Simulation summary

| crystal | space group | theory | incompressibility [GPa] |
|---|---|---|---|
| ordered KIn0.5Ga0.5S2 | #7 | MACE-MPA-0 (machine-learned potential) | 26 |
| Y2RhSi2 | #127 | PET-MAD-S 1.6 (machine-learned potential) | 113 |
| Hf5MnRh4 | #123 | MACE-MPA-0 (machine-learned potential) | 161 |
| Sc2Pd3Al | #164 | PET-OMat-S (machine-learned potential) | 120 |
| Y5AgSe3S | #8 | PET-MAD-S 1.6 (machine-learned potential) | 74 |
| Ag2In2GeO6 | #12 | MACE-MPA-0 (machine-learned potential) | 82 |
| NaMg2AlSeS3 | #8 | MACE-MPA-0 (machine-learned potential) | 44 |
| CuAl5 | #47 | MACE-MPA-0 (machine-learned potential) | 85 |
| ordered Hf0.25Zr0.75Se2 | #166 | r2SCAN+D3(BJ) | 33 |
| ScHfCu | #129 | PET-MAD-S 1.6 (machine-learned potential) | 82 |
| HfTi2Se6 | #162 | rVV10 | 37 |
| Ti12Cu3Ni | #139 | PET-OMat-S (machine-learned potential) | 116 |
| Hg2MgZn3SSe5 | Cm | PET-OMAD-S (machine-learned potential) | 56 |
| GaB2As2Sb | Imm2 | DFT (PBEsol) | 64 |
| Sc5Ga2N7 | #12 | DFT (PBEsol) | 210 |
| AuSn4Sb3 | Pmn21 | DFT (PBEsol) | 42 |
| La3PtTe2 | #139 | PET-OMat-S (machine-learned potential) | 56 |
| Ir21Al2Cd | #71 | PET-MAD-S 1.6 (machine-learned potential) | 256 |
| In2HfSiO7 | #8 | MACE-MPA-0 (machine-learned potential) | 112 |
| tristrontium dibismuthide (Sr3Bi2) | #167 | MACE-MPA-0 (machine-learned potential) | 23 |
| Mo2WPt6Cu3 | #65 | EAM (force field) | 195 |
| W5Ir4Ni | P4/mmm | PET-OMat-S (machine-learned potential) | 304 |
| SnPbGe4Si10 | #38 | DFT (PBEsol) | 77 |
| ordered Zn0.5Cd0.5SnAs2 | #82 | MACE-MPA-0 (machine-learned potential) | 54 |